DFT results

Calculations on a kink in the A-type step on the (111) surface of Rh (Fm-3m, #225) (Rh atom with coordination number 11 (cutoff 3.20 Å) on the unreconstructed (9 7 13) vicinal surface, kink spacing 6.7 Å, terrace width 8.9 Å) with GGA-PBEsol yield an atomic shift from the bulk-truncated position perpendicular to the vicinal plane (positive toward the vacuum) of 0.05 Å, a mean bond-length relaxation (d − d_bulk)/d_bulk of -0.3 % and a centre of the occupied d band (εd − EF) of -2.94 eV.
Calculations on an O atom (neighbours Zn at 1.94 Å (which has 5 O), Zn at 2.01 Å (4 O), In at 2.13 Å (5 O), Zn at 2.14 Å (4 O); 2.44 Å from the defect) at interstitial H (charge -1; as H on metal; nearest metals Zn at 1.6 Å, Zn at 1.7 Å, Ga at 2.7 Å, In at 2.9 Å and In at 3.3 Å) in amorphous InGaZnO4 (cooled at 3 K/ps) with HSE06 on r²SCAN geometries (remark: such values missed their lab check; a learned potential made the glass; usually not the lowest form at this charge; the sign means little, as η is near 1) yield a C_Q (e²qQ/h) of ¹⁷O of -3.20 MHz and an asymmetry parameter of the nuclear quadrupole interaction of 0.92.
With LC-ωPBE-D3(BJ)/SMD//B3LYP-D4, we obtain for the transformation of HF plus Ge(OH)3(NH2) into NH3 plus GeF(OH)3 under aqueous conditions (1 M in pure H2O, no dissociation, no explicit solvent waters) (remark: checked against only a few measurements; the continuum hydrates HF too weakly) a Gibbs free energy of reaction at 25 °C of -41.8 kJ mol⁻¹.
Calculations on one antimony atom on free-standing monolayer 1H-MoSe2 with oxygen in place of one selenium of the upper face (initial adsorption site, atom arriving from below) with r²SCAN+rVV10 yield a net Bader charge of Sb of 0.08 e, a Hirshfeld atomic spin moment, Sb of 2.60 μ_B, a total magnetic moment of 3 μ_B and a closest Sb–Se distance of 3.52 Å.
With r²SCAN+rVV10, we obtain for the reaction [C2H3O2]* + MoCl5 → Cl* + [C2H3O2]MoCl4* at a full inhibitor layer of acetic acid (bound by AcOH → C2H3O2* + ½ H2; 7.6 per nm²) on bare Ru(0001) (1.57 nm² cell) (remark: not checked against measurements; the adsorbed precursor is ionized, so this holds only at about one per cell) an activation barrier from the adsorbed state of 2.33 eV.
With PBEsol on rescaled r²SCAN geometries, we obtain for an isolated [0001] wire in vacuum, 0.96 nm in diameter, of MoP (P-6m2, #187) (16-atom Mo8P8 repeat unit, axial transport at 300 K) (remark: not checked against measurements; functionals differ widely on its moments) a ballistic conductance of 4.99 G₀, a ballistic conductance per unit area of 0.540 ×10¹⁵ S/m², a conductance per unit cross section relative to bulk in the ballistic limit of 0.712, a fraction of bulk conductivity at the same constant scattering time of 0.269 and a percentage of ballistic conductance from the spin channel that dominates transport of 52 %.
Calculations on Cu on Ga's site in β-Ga2O3 (C2/m) (octahedral Ga site, neutral, 2 unpaired electrons, 1e20 defects/cm³) with HSE06 (partly with r²SCAN force constants) + T-matrix and Boltzmann transport (remark: the same calculation in r2SCAN missed its lab check; leaves out scattering by the defect's spin or reorientation; the longest shear waves are probably too slow) yield a mean rate of pure mass-difference scattering of phonons by defects at 1 THz of 0.00062 ns⁻¹.
With harmonic transition-state theory on rev-vdW-DF2, we obtain for the reaction Cu(iPr-amd)* → Cu(CH3CH(CH2)NC(CH3)NCH(CH3)CH3)* + H* on Al-terminated θ-CuAl2(001) (iPr-amd: N,N'-diisopropylacetamidinate) (remark: this method missed its lab check on barriers) a log10 of the forward rate constant in s⁻¹ at 200 °C of -1.5, a log10 of the forward rate constant in s⁻¹ at 300 °C of 0.9, a log10 of the forward rate constant in s⁻¹ at 400 °C of 2.6, a log10 of the reverse rate coefficient in s⁻¹ per surface site at 300 °C, for unit coverages of the reacting species of 2.2 and a reactive sticking coefficient at 300 °C (log10) of 0.0.
With rev-vdW-DF2, we obtain for the reaction SiBr* → Br* + Si* on Si/Ti-terminated C54-TiSi2(131) (axes a < b < c) a breaking Si-Br bond distance at the TS of 3.20 Å, an imaginary frequency of the transition state (magnitude, rigid slab) of 107 cm⁻¹, a Bader charge on the adsorbate in the transition state (net) of -0.53 e and a ΔE_ZPE‡ for the forward reaction of -0.01 eV.
Calculations on a Zn atom (neighbours O at 2.04, 2.09, 2.11, 2.12 and 2.17 Å; H at 1.75 Å; nearest metal In at 3.00 Å; 1.75 Å from the defect) at interstitial H (charge 0; as H on metal; nearest metals Zn at 1.7 Å, Zn at 2.3 Å, In at 2.7 Å, Ga at 2.7 Å and Zn at 3.0 Å) in amorphous In-Ga-Zn oxide (In:Ga:Zn = 1:1:2) with LAK on r²SCAN geometries (remark: a learned potential made the glass; the isotropic part lacks core polarization; this form is never the stable one in HSE06) yield a ⁶⁷Zn isotropic hf coupling of -35.6 MHz, a ⁶⁷Zn hyperfine principal value (smallest in magnitude) of -16.5 MHz, a zinc-67 principal hyperfine parameter A of intermediate magnitude of -41.1 MHz and a ⁶⁷Zn hyperfine coupling Azz (largest-magnitude principal value) of -49.3 MHz.
With transition-state theory on ωB97M-V//PBE0-D3(BJ), we obtain for the gas-phase reaction MoCl5 + HF → MoFCl4 + HCl (remark: not checked against measurements; the barrier from the reactants' complex may be much higher) a log10 of the pseudo-first-order rate constant in s⁻¹ at 100 Pa of co-reactant and 200 °C of 0.6, a log10 of the pseudo-first-order rate constant in s⁻¹ at 100 Pa of co-reactant and 300 °C of 1.0 and a log10 of the pseudo-first-order rate constant in s⁻¹ at 100 Pa of co-reactant and 400 °C of 1.3.
Calculations on dissociative ionization of gas-phase BF(OH2) by electron impact to give B(OH2)⁺ + F + 2e⁻ with PBE0-D3(BJ)//ωB97X-D3(BJ) (remark: not checked against measurements; the neutral has a lower form) yield a thermodynamic energy threshold E_thr at 0 K of 13.80 eV.